Calculated properties

When Rb₂AuCl(101̄0) surface (R3̄m, No. 166) (8.1 Å slab) is calculated with HSE06, the calculated smallest direct gap is 1.428 eV.
When Cd3Zn5Se4Te4 (R3m) is calculated with MACE-MPA-0+D3(BJ) (machine-learned potential), the elastic constant C44 is 12.66 GPa and the Poisson's ratio (Hill average) is 0.353.
When Zn substituting for Mg (next to 4 Ag and 4 Mg) in Mg2LaAg (F-43m) (1 in 16) is calculated with r2SCAN, the lattice constant a is 7.293 Å, the mean distance from the doped site to its 8 nearest neighbours is 3.117 Å and the change in volume per atom is -1.202 %.
When Y₈CoAu₂ (C2/m, No. 12) is calculated with r2SCAN, the mean distance from Au to its 9 nearest neighbours is 3.142 Å.
When Ge substituting for Pd (site 1 of 2) in D022 NbPd3 (I4/mmm) (6.67% Ge) is calculated with PBEsol, the density of states within about 0.4 eV of the Fermi level is 0.550 states/eV per atom.
We ran MS2 on SrCaIr2Si2 (P4mm) and found that its density of states within about 0.4 eV of the Fermi level is 0.463 states/eV per atom.
When Ta₃TiC₄ (R3̄m, No. 166) is calculated with PBEsol, the energy of formation is -0.8 eV/atom.
When CrAlF₆ (R3̄, No. 148) is calculated with PBEsol+SOC, the largest spin moment on one atom is 2.787 μB and the largest orbital moment on one atom, in size is 0.041 μB.
We ran r²SCAN+SOC on YHfP₂ (R3̄m, No. 166) and found that its energy of formation is -1.6 eV/atom.
When Ag6ZnGa5 (C2/m) is calculated with r²SCAN+SOC, the density of states within about 0.4 eV of the Fermi level is 0.303 states/eV per atom.
We ran PET-OMAD-S (machine-learned potential) on the (100) surface of Sc2Se2Te (Immm) (5.9 Å film) and found that its surface energy is 0.9 J/m2.
We ran HSE06 on Rh substituting for Pd (4-fold site) in Pd2Si (P31m) (1 in 18) and found that its density of states within about 0.4 eV of the Fermi level is 0.210 states/eV per atom.
We ran MACE-MPA-0 (machine-learned potential) on Fe₂Co₃Ni₂ (C2/m, No. 12) and found that its volume is 11 Å³/atom.
When a sheet of HfPtS4 (C2/m) (2 layers) is calculated with r²SCAN+D3(BJ), the cleavage energy is 0.3 J/m2.
When SrCaPtAu(110) surface (F4̄3m, No. 216) (5.1 Å slab) is calculated with HSE06 (remark: doubtful: it includes the strain energy of another functional's geometry), the surface energy is 0.5 J/m2.
When Y_Hf in ferroelectric orthorhombic hafnium dioxide (with 12.5% yttrium) is calculated with AM05, the net spin moment of the cell is 0.973 μB and the largest spin moment on one atom is 0.153 μB.
We ran HSE06 on NbCr(110) surface (Pm3̄m, No. 221) (8.7 Å slab) and found that its work function is 4.5 eV.
We ran r²SCAN+SOC on LaMo11Ir4 (P1) (middle pair) (remark: doubtful: the cells may differ in a second way, such as a distortion that only some of them made, so their differences needn't come from the stated change) and found that its density of states within about 0.4 eV of the Fermi level is 0.941 states/eV per atom.
When Ti₂NiAl (I4/mmm, No. 139) is calculated with PET-OMat-S (machine-learned potential), the shear modulus (Hill average) is 54.27 GPa, the Young's modulus (Hill average) is 142.6 GPa, the elastic constant C11 is 194.7 GPa, the elastic constant C12 is 80.08 GPa, the elastic constant C13 is 110.7 GPa and the elastic constant C33 is 154.4 GPa.
When ScNi₂Al₃ (P6₃/mmc, No. 194) is calculated with LDA, the density of states within about 0.4 eV of the Fermi level is 0.437 states/eV per atom.
We ran r2SCAN on La_Sr in Ba₃SrPt (R3̄m, No. 166) (1 out of 7) (remark: doubtful: it includes the strain energy of another functional's geometry) and found that its substitution energy is 1.1 eV.
We ran PBEsol on Rh_La[0] in La₃Rh₂AgIn₃ (P31m, No. 157) (27-atom simulation cell, with respect to the elemental phases) and found that its defect formation energy is 2.6 eV.
When MgSn₄Te₅(112̄0) surface (R3̄m, No. 166) (4.4 Å slab) is calculated with HSE06, the calculated smallest direct gap is 1.779 eV.
We ran HSE06 on Ge5Si (P31m) and found that its energy of formation is 0.0 eV/atom.
We ran r2SCAN on Al_Ga[0] in In₃Ga₂Al₂As₇ (I4̄m2, No. 119) (28-atom simulation cell, with respect to the elemental phases) and found that its defect formation energy is -0.4 eV.
When Y₂FeCo₃(101̄0) surface (P6₃/mmc, No. 194) (13.2 Å slab) is calculated with PBEsol, the work function is 2.9 eV.
We ran PET-MAD-S 1.6 (machine-learned potential) on Sr2SbBr (R-3m) and found that its shear modulus (Hill average) is 16.98 GPa, its Young's modulus (Hill average) is 41.78 GPa, its elastic constant C11 is 52.92 GPa, its elastic constant C12 is 17.11 GPa, its elastic constant C13 is 13.79 GPa and its elastic constant C33 is 39.78 GPa.
When Co₃Zn(112̄0) surface (R3̄m, No. 166) (7.5 Å slab) is calculated with HISS, the work function is 4.4 eV.
We ran r²SCAN+rVV10 on V_S[0] (next to 3 Mn) in TaMn₂S₆ (C2/m, No. 12) (27-atom simulation cell, with respect to the elemental phases) and found that its defect formation energy is 1.2 eV.
When ordered Hf₀.₈Zr₀.₂SSe (Cm, No. 8) is calculated with r²SCAN+D3(BJ), the energy of formation is -1.7 eV/atom.
When chalcopyrite lithium aluminum ditelluride(110) surface (15.7 Å slab) is calculated with PBEsol, the ionization energy is 5.7 eV.
We ran r2SCAN on Co₃CdN (Pm3̄m, No. 221) and found that its density of states within about 0.4 eV of the Fermi level is 0.710 states/eV per atom, its spin polarisation near the Fermi level is -68.65 % and its largest spin moment on one atom is 1.278 μB.